DFT results

r²SCAN gives Tb2Ti3Si4 (No. 92) a per-atom electron population of the occupied Tb(5d) states of 2.4, a centroid of the occupied Tb 5d PDOS (EF = 0) of -2.41 eV, a per-atom electron population of the occupied Ti(3d) states of 2.9, a centroid of the occupied Ti 3d PDOS (EF = 0) of -1.46 eV, a per-atom electron population of the occupied Si(3p) states of 3.0 and a centroid of the occupied Si 3p PDOS (EF = 0) of -2.70 eV.
r²SCAN predicts that CaLa2Ir9 (R-3m) has a N(EF) with SOC of 0.81 per eV per atom and an E_coh with spin-orbit coupling of 6.10 eV/atom.
HSE06 predicts that Sr3NiGe2O8 (P-3m1) has a calculated smallest direct gap of 5.25 eV.
r2SCAN+U predicts that Tl2CuMnCl6 (No. 87) has an effective DOS Nv (T = 300 K) of 2.5e+19 per cm³, an energy offset ΔE to the next same-spin valence band of 1.02 eV and an energy separation between the spin-up and spin-down valence-band maxima of 0.84 eV.
r²SCAN gives Li4CuTeO6 (No. 5) a net magnetization of 0.00 μ_B/atom.
HSE06 gives CaMgS2 (P4/mmm) a calculated VBM–CBM gap of 3.15 eV.
r²SCAN predicts that Mg2CuZn (Cmcm) has a Cu 3d partial density of states at the Fermi level per eV per Cu atom of 0.050 and a Zn 3d partial density of states at the Fermi level per eV per Zn atom of 0.004.
HSE06 predicts that lithium metaplumbate (Li2PbO3) (No. 15) has a calculated VBM–CBM gap of 2.29 eV.
r²SCAN predicts that SrAg2InAl (No. 44) has a principal component of the electric field gradient at the strontium site of -2.40 ×10²¹ V/m², an electric field gradient asymmetry η at the strontium nucleus of 0.26, a size of the Sr NMR quadrupolar coupling CQ of 17.7 MHz, a highest Sr NQR frequency of 2.93 MHz, a principal component of the electric field gradient at the indium site of 6.07 ×10²¹ V/m² and an electric field gradient asymmetry η at the indium nucleus of 0.21.
r²SCAN gives Ca2Pt3InGa4 (P-4m2) (remark: metallic, and in good metals electrons carry most of the heat) a B/G ratio of 3.79, a vl of 3.86 km s⁻¹, a vt of 1.71 km s⁻¹, a Debye sound velocity vD of 1.93 km s⁻¹, a T_Debye of 213 K and a minimum lattice thermal conductivity of 0.56 W/(m·K).
r2SCAN+rVV10 predicts that BeH2Br2 (No. 15) has a hole density-of-states effective mass of 6.8 mₑ, an effective DOS Nv (T = 300 K) of 4.5e+20 per cm³ and a splitting of the top two valence bands of 0.01 eV.
r²SCAN gives WCrB2 (No. 109) a modulus of rigidity (G) of 212 GPa, a Young's modulus of elasticity of 509 GPa, a Poisson coefficient of 0.20, a ρ_calc of 11.3 g/cm^3, a B of 285 GPa and a universal anisotropy index A^U of 0.14.
r²SCAN predicts that BaZn4Ge3 (P4/mmm) has a formation enthalpy of -0.26 eV/atom.
r2SCAN+U gives layered lithium iron(III) oxide a principal component of the electric field gradient at the lithium site of 0.048 ×10²¹ V/m², an electric field gradient asymmetry η at the lithium nucleus of 0.00, a size of the Li NMR quadrupolar coupling CQ of 0.046 MHz, a highest Li NQR frequency of 0.023 MHz, a principal component of the electric field gradient at the iron site of 1.30 ×10²¹ V/m² and an electric field gradient asymmetry η at the iron nucleus of 0.00.
r²SCAN predicts that CaCuSi3 (I4mm) has a bare Drude plasma energy of 5.76 eV, a minimum principal-axis bare plasma energy ħω_p,min of 2.65 eV, an energy of the lowest-lying plasmon of 15.90 eV, a solar absorptance of an opaque sample of 41 %, a VLT (10 nm film) of 17 % and a hyperbolic spectral bandwidth Δ(ħω) of 0.27 eV.
r²SCAN gives Gd10S19 (P42/n) a me* (DOS) of 0.46 mₑ, an effective density of states for electrons at T = 300 K of 7.8e+18 per cm³, a spacing of the two lowest conduction bands in the spin channel of the CBM of 0.21 eV, a hole eff. mass of 1.8 mₑ, a hole density-of-states effective mass of 4.4 mₑ and an effective DOS Nv (T = 300 K) of 2.3e+20 per cm³.